First-principles data

Compound & Case & Theory & Remark & Result \\
\hline
aqueous cleavage of the B-N bond of B(OH)2-NHB(NH2)2 (a cluster model of boron nitride) by F⁻ & extra explicit waters: 3, etchant: 1 M, mechanism: associative & PBE0-D3(BJ)/SMD//B3LYP-D4 & this method missed its lab check & Gibbs free energy of the reactant complex relative to the separated reactants at 25 °C 21.2 kJ mol⁻¹; first transition-state free energy referenced to the reactants at infinite separation (boron–fluorine bond formation, 25 °C) 72.1 kJ mol⁻¹; G_rel of the 1st intermediate (adduct, T = 25 °C, referenced to separated reactants) 50.6 kJ mol⁻¹; G(TS2) − G(separated reactants) for H transfer at 25 °C 65.1 kJ mol⁻¹; Gibbs free energy change from the separated reactants to the second intermediate, an adduct, at 25 °C 58.4 kJ mol⁻¹; Gibbs free energy of TS3 (H transfer) relative to the separated reactants at 25 °C 66.7 kJ mol⁻¹ \\
aqueous cleavage of the In-O bond of In(OH)2(H2O)-OZn(OH)(H2O)2 (a cluster model of an oxide of In, Ga, Zn or Sn, such as IGZO or ITO) by HF & 3 extra explicit H2O, [etchant] = 1 M, incoming ligand coordinates to the metal first & PBE0-D3(BJ)/SMD//B3LYP-D4 & this method missed its lab check; includes the metal's uptake of water; the metal may hold too few waters; forms with a further bridge, which can be much lower, were left out & Gibbs free energy of the reactant complex relative to the separated reactants at 25 °C -36.4 kJ mol⁻¹; first transition-state free energy referenced to the reactants at infinite separation (indium–fluorine bond formation, 25 °C) -2.9 kJ mol⁻¹; ΔG for forming the first intermediate, with the bond unbroken and a new non-water ligand on the metal, from the separate reactants at 25 °C -35.6 kJ mol⁻¹; Gibbs free energy of TS2 (2 H transfers) relative to the separated reactants at 25 °C -5.3 kJ mol⁻¹; relative Gibbs energy ΔG of INT2 (bond uncleaved, incoming non-water group bound to the metal, 25 °C, separated reactants as zero) -10.9 kJ mol⁻¹; ΔG‡ for In-O bond cleavage via TS3 measured from the separated reactants at 25 °C -6.2 kJ mol⁻¹ \\
silicon nitride wet-etch step in which aqueous H3O⁺ breaks the Si-N bond of the model cluster Si(NH2)3-NHSi(NH2)3 by acid hydrolysis & extra explicit waters: 3, etchant: 1 M, mechanism: associative & r2SCAN-D4/SMD//B3LYP-D4 & this method missed its lab check & Gibbs free energy of the reactant complex relative to the separated reactants at 25 °C -49.1 kJ mol⁻¹; first transition-state free energy referenced to the reactants at infinite separation (silicon–oxygen bond formation, 25 °C) -15.5 kJ mol⁻¹; G_rel of the 1st intermediate (adduct, T = 25 °C, referenced to separated reactants) -44.1 kJ mol⁻¹; Gibbs free energy change from the separated reactants to the second intermediate, an adduct, at 25 °C -65.6 kJ mol⁻¹; Gibbs free energy of TS3 (H transfer) relative to the separated reactants at 25 °C -62.3 kJ mol⁻¹; ΔG(INT3, adduct) vs. separated reactants at 25 °C -96.2 kJ mol⁻¹ \\
water-induced Si–Si backbond rupture in an aqueous medium at a Si(100) site modeled as SiF2-Si on an edge of a Si10 cage with H termination & +3 explicit H2O, pure H2O, associative & ωB97M-V/SMD//B3LYP-D4 & this method missed its lab check & Gibbs free energy of the reactant complex relative to the separated reactants at 25 °C 25.6 kJ mol⁻¹; ΔG‡(TS1) vs. separated reactants (Si–O formation + H transfer, 25 °C) 43.1 kJ mol⁻¹; G_rel of the 1st intermediate (adduct, T = 25 °C, referenced to separated reactants) 26.7 kJ mol⁻¹; ΔG_TS2 (Si-Si breaking, T = 25 °C, relative to the free reactants) 53.6 kJ mol⁻¹; relative free energy of the bond-cleaved second intermediate bearing a new group on its center (25 °C, sum of isolated reactants set to zero) 46.3 kJ mol⁻¹; Gibbs free energy of TS3 (2 H transfers) relative to the separated reactants at 25 °C 52.3 kJ mol⁻¹ \\
aqueous oxidation of the Ge-Si bond of Ge(SiH3)(OH)2-SiH3 (a cluster model of SiGe) by peracetic acid with HF & stepwise oxidation by 1 molar preassociated etchant with 3 added explicit waters & ωB97M-V/SMD//B3LYP-D4 & this method missed its lab check & Gibbs free energy of the reactant complex relative to the separated reactants at 25 °C 20.3 kJ mol⁻¹; first transition-state free energy referenced to the reactants at infinite separation (silicon–oxygen bond formation, 25 °C) 78.8 kJ mol⁻¹; G_rel (intermediate, scissile bond intact, 25 °C, zero at separated reactants) 67.8 kJ mol⁻¹; Gibbs energy of the second transition state relative to the separated reactants (Ge-O forms, Ge-Si breaks, O-O breaks and H transfer, 25 °C) 73.4 kJ/mol; ΔGPC relative to isolated reactants (T = 25 °C) -448.1 kJ mol⁻¹ \\
NH3-mediated Si–O bond hydrolysis in Si(OH)F2–OSiH3 (SiO2 cluster model) in water & extra explicit waters: 3, etchant: 1 M, mechanism: associative & PBE0-D3(BJ)/SMD//B3LYP-D4 & this method missed its lab check & Gibbs free energy of the reactant complex relative to the separated reactants at 25 °C -12.2 kJ mol⁻¹; ΔG‡(TS1) vs. separated reactants (Si–O formation + H transfer, 25 °C) 36.1 kJ mol⁻¹; ΔG of the adduct intermediate with respect to the separate reactants at 25 °C -18.7 kJ mol⁻¹; Gibbs free energy of TS2 (Si–O bond cleavage) relative to the separated reactants at 25 °C 36.9 kJ mol⁻¹; ΔGPC relative to isolated reactants (T = 25 °C) -3.3 kJ mol⁻¹ \\
the aqueous oxidation of the Si-Si bond of Si(SiH3)(CH3)(OH)-SiH3 (a cluster model of silicon with carbon) by peracetic acid & 3 further explicit waters, etchant at 1 mol/L, multistep oxidation & r2SCAN-D4/SMD//B3LYP-D4 & this method missed its lab check & Gibbs free energy of the reactant complex relative to the separated reactants at 25 °C 19.7 kJ mol⁻¹; first transition-state free energy referenced to the reactants at infinite separation (silicon–oxygen bond formation, 25 °C) 92.5 kJ mol⁻¹; ΔG of the adduct intermediate with respect to the separate reactants at 25 °C 52.1 kJ mol⁻¹; ΔG(TS2) vs. separated reactants (Si–O formation, Si–Si and O–O scission, H transfer, 25 °C) 51.1 kJ mol⁻¹; ΔGPC relative to isolated reactants (T = 25 °C) -508.3 kJ mol⁻¹ \\
Si–N bond cleavage by F⁻ in the silicon nitride cluster model Si(NHSiH3)(OH)2-NHSiH3 in aqueous solution & extra explicit waters: 3, etchant: 1 M, mechanism: associative & LC-ωPBE-D3(BJ)/SMD//B3LYP-D4 & this method missed its lab check & Gibbs free energy of the reactant complex relative to the separated reactants at 25 °C 26.2 kJ mol⁻¹; first transition-state free energy referenced to the reactants at infinite separation (silicon–fluorine bond formation, 25 °C) 55.5 kJ mol⁻¹; G_rel of the 1st intermediate (adduct, T = 25 °C, referenced to separated reactants) 41.0 kJ mol⁻¹; Gibbs free energy change from the separated reactants to the second intermediate, an adduct, at 25 °C 65.6 kJ mol⁻¹; Gibbs free energy of TS3 (Si-N bond cleavage and H transfer) relative to the separated reactants at 25 °C 70.8 kJ mol⁻¹; ΔGPC relative to isolated reactants (T = 25 °C) 15.5 kJ mol⁻¹ \\